Computed values

Q: What does r²SCAN give for scandium iron silicide (Sc2Fe3Si) (P63/mmc)?
A: The electrons per atom (filled shells, Sc 3d) is 2.0, the band centre from the Fermi level (filled shells, Sc 3d) is -1.82 eV, the electrons per atom (filled shells, Fe 3d) is 6.8, the band centre from the Fermi level (filled shells, Fe 3d) is -2.28 eV, the electrons per atom (filled shells, Si 3p) is 3.4 and the band centre from the Fermi level (filled shells, Si 3p) is -3.47 eV.

Task: estimate the r²SCAN result for Ba8EuB6N12 (Pm-3m).
Answer: electrons per atom (filled shells, B 2p) 1.5, band centre from the valence band top (filled shells, B 2p) -4.91 eV, electrons per atom (filled shells, N 2p) 4.3 and band centre from the valence band top (filled shells, N 2p) -4.13 eV

Q: What does r²SCAN give for sodium magnesium fluoride (Na2Mg2F7) (Fd-3m)?
A: The electrons per atom (filled shells, F 2p) is 5.7 and the band centre from the Fermi level (filled shells, F 2p) is -1.16 eV.

Q: What does r²SCAN give for the Nb-Ni-Ru-Sn compound Nb2NiRuSn2 (I-42d)?
A: The electrons per atom (filled shells, Nb 4d) is 4.2, the band centre from the valence band top (filled shells, Nb 4d) is -2.13 eV, the electrons per atom (filled shells, Ni 3d) is 8.8, the band centre from the valence band top (filled shells, Ni 3d) is -2.46 eV, the electrons per atom (filled shells, Ru 4d) is 7.4 and the band centre from the valence band top (filled shells, Ru 4d) is -2.44 eV.

Task: estimate the r²SCAN result for barium gold oxide (Ba12Au5O2) (C2/m).
Answer: electrons per atom (filled shells, Ba 5p) 5.9, band centre from the Fermi level (filled shells, Ba 5p) -14.43 eV, electrons per atom (filled shells, Au 5d) 9.9, band centre from the Fermi level (filled shells, Au 5d) -4.63 eV, electrons per atom (filled shells, O 2p) 5.3 and band centre from the Fermi level (filled shells, O 2p) -3.79 eV

Q: What does r2SCAN+U give for scottyite (BaCu2Si2O7)?
A: The electrons per atom (filled shells, O 2p) is 5.2 and the band centre from the valence band top (filled shells, O 2p) is -2.95 eV.

Task: estimate the r²SCAN result for silver tin fluoride (Ag2SnF6) (P42/mnm).
Answer: electrons per atom (filled shells, Ag 4d) 10, band centre from the valence band top (filled shells, Ag 4d) -0.71 eV, electrons per atom (filled shells, Sn 5s) 0.5, band centre from the valence band top (filled shells, Sn 5s) -7.96 eV, electrons per atom (filled shells, Sn 5p) 0.7 and band centre from the valence band top (filled shells, Sn 5p) -5.61 eV

Task: estimate the r2SCAN+rVV10 result for Hg3Te2Se (Imm2).
Answer: electrons per atom (filled shells, Se 4p) 4.9 and band centre from the Fermi level (filled shells, Se 4p) -2.86 eV